Simulation summary

We ran r2SCAN, for the best-conducting or the mean polarisation on cubic DyNi4Cd (F-43m, no. 216) (remark: above a zero of ε1 at 0.43 eV that is too damped to count) and found that its lowest plasmon energy (best-conducting or mean polarization) is 8.99 eV. We ran r2SCAN, for the best-conducting or the mean polarisation on rhombohedral CaAlZr6N8 (R3m, no. 160) and found that its lowest plasmon energy (best-conducting or mean polarization) is 2.58 eV. We ran r2SCAN+rVV10, for the best-conducting or the mean polarisation on Sc4As3Te (Cmmm) (remark: above a zero of ε1 at 0.87 eV that is too damped to count) and found that its lowest plasmon energy (best-conducting or mean polarization) is 17.29 eV. When monoclinic ZrBi3N (P2/m, no. 10) (wavelength: 633, thickness: 10) is calculated with r2SCAN, for the best-conducting or the mean polarisation (remark: above a zero of ε1 at 6.68 eV that is too damped to count), the lowest plasmon energy (best-conducting or mean polarization) is 14.34 eV. When AcTiO3 (Pnma) (wavelength: 633, thickness: 10) is calculated with r2SCAN, for the best-conducting or the mean polarisation, the lowest plasmon energy (best-conducting or mean polarization) is 1.49 eV. When trigonal Ge4Te5 (P-3m1, no. 164) is calculated with r2SCAN+D4, for the best-conducting or the mean polarisation (remark: above a zero of ε1 at 1.04 eV that is too damped to count), the lowest plasmon energy (best-conducting or mean polarization) is 16.79 eV. When Cs2Au3 (Immm) is calculated with r2SCAN, for the best-conducting or the mean polarisation, the lowest plasmon energy (best-conducting or mean polarization) is 1.59 eV. When hexagonal Ho5In3Al (P63/mcm, no. 193) (wavelength: 633, thickness: 10) is calculated with PBEsol, for the best-conducting or the mean polarisation (remark: above a zero of ε1 at 0.33 eV that is too damped to count), the lowest plasmon energy (best-conducting or mean polarization) is 12.81 eV. We ran r2SCAN, for the best-conducting or the mean polarisation on trigonal Na2CrO2 (P-3m1, no. 164) (wavelength: 633, thickness: 10) and found that its lowest plasmon energy (best-conducting or mean polarization) is 2.29 eV. We ran r2SCAN, for the best-conducting or the mean polarisation on Sr2AlIrO6 (Fm-3m) and found that its lowest plasmon energy (best-conducting or mean polarization) is 1.49 eV. When rhombohedral Ba3La2Ge2Te4 (R3m, no. 160) is calculated with r2SCAN+rVV10, for the best-conducting or the mean polarisation (remark: above a zero of ε1 at 0.65 eV that is too damped to count), the lowest plasmon energy (best-conducting or mean polarization) is 10.96 eV. When cubic Ca2Y6BiSe7 (Fm-3m, no. 225) is calculated with r2SCAN, for the best-conducting or the mean polarisation (remark: above a zero of ε1 at 0.62 eV that is too damped to count), the lowest plasmon energy (best-conducting or mean polarization) is 15.29 eV.